DFT results

Formula, Symmetry, Case, Method, Result
hexagonal BRh(0001) surface, -, "top layer a half layer of Rh, then B", DFT-r2SCAN, outer atoms move out from slab middle (Rh) -0.20 Å
BiInS3, P21/m, "(101) surface, ending in S over S and In", r²SCAN+rVV10, outer atoms move out from slab middle (S) -0.04 Å
O3Pb2(001) surface, #14, "top layer Pb (out of PbO), then O, O (out of PbO), Pb, O, O, Pb, PbO, O, O, PbO and Pb", DFT-r2SCAN, outer atoms move out from slab middle (Pb) 0.01 Å
CdGeSr(101) surface, #62, "top layer SrGe, then Sr", DFT-r2SCAN, outer atoms move out from slab middle (Sr) 0.08 Å; outer atoms move out from slab middle (Ge) -0.13 Å
GePd2Sr2(100) surface, #43, "top layer a half layer of Ge, then SrPd, SrPd, Ge and SrPd", DFT-r2SCAN, outer atoms move out from slab middle (Ge) -0.43 Å
Cu2FeS4Si(120) surface, #31, "top layer CuS, then SiS and CuS", DFT-r2SCAN, outer atoms move out from slab middle (Cu) -0.47 Å; outer atoms move out from slab middle (S) 0.24 Å
In2NZr6(111) surface, #225, "top layer Zr3In, then N", DFT-r2SCAN, outer atoms move out from slab middle (In) 0.15 Å; outer atoms move out from slab middle (Zr) -0.02 Å
Bi2Si3O9, P63/m, "(0001) surface, ending in Bi over 3 O", DFT-r2SCAN, outer atoms move out from slab middle (Bi) -0.23 Å
SSeZn2(11-20) surface, #160, "top layer SSeZn2, then SSeZn2", DFT-r2SCAN, outer atoms move out from slab middle (Se) 0.28 Å; outer atoms move out from slab middle (S) -0.01 Å
GeSb2Te4, Pbam, "(110) surface, ending in Sb over 2 Te", r²SCAN+rVV10, outer atoms move out from slab middle (Sb) -0.03 Å
Pr2Tl(001) surface, #59, "top layer Tl, then Pr", DFT-r2SCAN, outer atoms move out from slab middle (Tl) -0.21 Å
CuO3Y(010) surface, #57, "top layer YO2, then Cu", DFT-r2SCAN, outer atoms move out from slab middle (Y) -0.22 Å; outer atoms move out from slab middle (O) 0.05 Å
Cs2S4W(101) surface, #62, "top layer 2 S, then Cs", r²SCAN+rVV10, outer atoms move out from slab middle (S) -0.06 Å
Cu2LaScSi2(10-12) surface, #164, "top layer Si, then Cu", DFT-r2SCAN, outer atoms move out from slab middle (Si) -0.18 Å
Al5Co6Fe(001) surface, #65, "top layer a half layer of Al, then 3 Co", DFT-r2SCAN, outer atoms move out from slab middle (Al) -0.13 Å
AlBaFO4Sr2(112) surface, #140, "top layer a half layer of Al2F2, then O", DFT-r2SCAN, outer atoms move out from slab middle (F) -0.12 Å; outer atoms move out from slab middle (Al) -0.41 Å
SnP3, R-3m, "(10-11) surface, ending in SnP over 2 P", DFT-r2SCAN, outer atoms move out from slab middle (Sn) 0.21 Å; outer atoms move out from slab middle (P) -0.23 Å
LaNaNiO6W(100) surface, #11, "top layer 2 O, then O and Na", r²SCAN+U, outer atoms move out from slab middle (O) -0.06 Å
Ba3S6ScY(12-32) surface, #167, "top layer YS (out of Y2S3), then S", r²SCAN+rVV10, outer atoms move out from slab middle (Y) -0.29 Å; outer atoms move out from slab middle (S) -0.14 Å
β-Sn(100) surface, #141, "top layer Sn, then Sn", DFT-r2SCAN, outer atoms move out from slab middle (Sn) -0.08 Å
L12 GeNi3(110) surface, -, "top layer a half layer of NiGe, then 2 Ni", DFT-r2SCAN, outer atoms move out from slab middle (Ni) -0.10 Å; outer atoms move out from slab middle (Ge) -0.12 Å
AsSc4Te3(201) surface, #65, "top layer Sc, then Sc2AsTe3", DFT-r2SCAN, outer atoms move out from slab middle (Sc) -0.41 Å
CaRuO3, Pnma, "(100) surface, ending in 2 O over Ca", DFT-r2SCAN, outer atoms move out from slab middle (O) -0.15 Å
SrNi2(PO4)2·2H2O(20-1) surface, #12, "top layer a half layer of SrNi2, then 2 O", r²SCAN+U, outer atoms move out from slab middle (Sr) -0.53 Å